Crystal	Case	Functional	Remark	log10 θ_mol,eq (fractional, non-reactive) at 250 °C
model SiOCH: methylated a-SiO2, 2.8 Si-CH3 nm⁻², 1.4 OH nm⁻²	chlorotrimethylsilane adsorbed, 10 Pa gas pressure, 1.45 nm² cell	transition-state theory on r2SCAN+rVV10	not checked against measurements; one patch of a glass that a learned potential made; the slab may have a lower form	-7.1